DFT results

According to LDA, the (110) surface plane of Rb2Se2Te [Cmc21] (19.0 Å film) has a calculated direct band gap of 0.884 eV. At the SCAN level, the (010) surface plane of IKO3 [P21/m] (9.6 Å film) shows a calculated direct band gap of 3.721 eV. Experiment gives bulk IKO3 (P1) an optical gap of 4.02 eV (single crystal, 298 K, optical absorption edge). At the HSE12s level, the (100) surface of K2MgH4 [I4/mmm] (10.0 Å film) shows a calculated direct band gap of 3.358 eV. At the r²SCAN level, the (001) surface plane of BaSe3Si [C2/m] (16.0 Å film) shows a calculated direct band gap of 2.703 eV. According to HSE12, the (001) surface plane of F8SrY2 [C2] (10.3 Å film) has a calculated direct band gap of 9.137 eV. According to HSE06, BaAgAsTe3 [P21/m] has a calculated direct band gap of 0.700 eV. At the HISS level, the (100) surface plane of As4BeMgSn2 [I-4] (8.7 Å film) shows a calculated direct band gap of 1.426 eV. At the HSE06 level, Ge2STe [R3m] shows a calculated direct band gap of 0.553 eV.